DFT results

With rev-vdW-DF2//r2SCAN+rVV10, we obtain for dicarbonyl(cyclopentadienyl)cobalt adsorbed on a full inhibitor layer of acetylacetone (enol) (bound by Hacac → C5H7O2* + ½ H2; 2.7 per nm²) on bare Cu(111) (1.48 nm² cell) (remark: not checked against measurements; the inhibitors move aside, over an unknown barrier) a molecular adsorption energy (negative if bound) of -0.32 eV.
With r2SCAN+rVV10, we obtain for the reaction Ru(C6H6)(chd·H)* + H2 → RuH(C6H6)(chd·H)* + H* (with that H on an atom that held the fragment) on amorphous TiO2 with 4.1 OH per nm² after the reaction O-H* + Ru(C6H6)(chd) → O-Ru(C6H6)(chd·H)* (1.46 nm² surface unit cell) (remark: not checked against measurements; a lower path may exist; one patch of a glass that a learned potential made) an activation barrier (from the adsorbed state) of 1.19 eV and a transition-state energy (relative to the separated reactants) of 1.10 eV.
With r2SCAN+rVV10, we obtain for the reaction [C6H6N]* + SiH3(NSi2H6) → NSi2H6* + [C6H6N]SiH3* at a full inhibitor layer of aniline (bound by aniline → C6H6N* + ½ H2; 4.5 per nm²), less one molecule per cell, on clean TiN (100) facet (1.78 nm² surface unit cell) (remark: an unconfirmed saddle) a Bader charge of the reacting Ti atom at the transition state of 1.93 e and a Bader charge of the reacting Si atom at the transition state of 2.86 e.
With transition-state theory on optB88-vdW//r2SCAN+rVV10, we obtain for the reaction [C6H5O]* + HfCl4 → Cl* + [C6H5O]HfCl3 at a full inhibitor layer of phenol (bound by phenol → C6H5O* + H*; 1.7 per nm²) on amorphous Si3N4 with 4.3 NH2 and 4.3 NH per 100 Å² of surface (1.16 nm² supercell, gas pressure 10 Pa) (remark: not checked against measurements; its edge-sharing tetrahedra may be unusually reactive; one patch of a glass that a learned potential made; the slab has a lower form; with estimated vibrations) a log10 of the rate constant of the reaction from the adsorbed state in s⁻¹ (250 °C) of -6.7.
With transition-state theory on optB88-vdW//r2SCAN+rVV10, we obtain for the reaction [C6H5N]H* + CoCp(CO)2 → [C6H5N]Co(CO)2* + CpH (CoCp(CO)2 = dicarbonyl(cyclopentadienyl)cobalt) at a full inhibitor layer of aniline (bound by aniline → C6H6N* + ½ H2; 2.0 per nm²) on bare Co(0001) surface (1.47 nm² supercell, gas pressure 10 Pa) (remark: not checked against measurements; with estimated vibrations) a log10 of the net rate per site in s⁻¹, ignoring competing reactions (150 °C) of -8.6, a log10 of the net rate per site in s⁻¹, ignoring competing reactions (250 °C) of -7.3 and a log10 of the net rate per site in s⁻¹, ignoring competing reactions (350 °C) of -6.3.
With transition-state theory on r2SCAN+rVV10, we obtain for the reaction Ta(NMe2)5 → Ta(NMe2)4* + NMe2* (Ta(NMe2)5 = pentakis(dimethylamido)tantalum) at a full inhibitor layer of aniline (bound by aniline → C6H6N* + ½ H2; 3.9 per nm²), less one molecule per cell, on bare cubic TaN(100), distorted (1.54 nm² cell, gas at 10 Pa) (remark: not checked against measurements; a product has no bond to the surface, and might desorb; from a constrained structure, not a true saddle; its electronic state is in doubt; the ideal slab's distortion is peculiar to this cell; with estimated vibrations) a log10 of the net rate per site in s⁻¹, ignoring competing reactions (150 °C) of -20.2, a log10 of the net rate per site in s⁻¹, ignoring competing reactions (250 °C) of -17.4 and a log10 of the net rate per site in s⁻¹, ignoring competing reactions (350 °C) of -15.8.
Calculations on triisobutylaluminium adsorbed on a full inhibitor layer of (dimethylamino)trimethylsilane (bound by SiMe3(NMe2) + H* → SiC3H9* + C2H7N; 0.7 per nm²) on methylated amorphous SiO2 (a model of SiOCH), with 2.8 Si-CH3 and 1.4 OH per nm² (1.45 nm² cell) with transition-state theory on ωB97M-V//r2SCAN+rVV10 (remark: not checked against measurements; one patch of a glass that a learned potential made; the slab may have a lower form; with estimated vibrations) yield a Arrhenius activation energy of molecular desorption (250 °C) of 0.86 eV, a log10 of the rate constant of molecular desorption in s⁻¹ (150 °C) of 9.2, a log10 of the rate constant of molecular desorption in s⁻¹ (250 °C) of 11.2 and a log10 of the rate constant of molecular desorption in s⁻¹ (350 °C) of 12.5.
Calculations on the reaction Ta(NtBu)(NMe2)3 → C10H26N4Ta* + H* (by C-H scission; Ta(NtBu)(NMe2)3 = (tert-butylimido)tris(dimethylamido)tantalum) at a full inhibitor layer of butanethiol (bound by BuSH → C4H9S* + ½ H2; 6.1 per nm²), less one molecule per cell, on bare W(110) surface (1.48 nm² supercell, gas pressure 10 Pa) with transition-state theory on r2SCAN+rVV10 (remark: not checked against measurements; from a constrained structure, not a true saddle; the final products' energy is unknown; the reference layer relaxed to a lower form; with estimated vibrations) yield a log10 of the net rate per site in s⁻¹, ignoring competing reactions (150 °C) of -33.0, a log10 of the net rate per site in s⁻¹, ignoring competing reactions (250 °C) of -28.0 and a log10 of the net rate per site in s⁻¹, ignoring competing reactions (350 °C) of -24.6.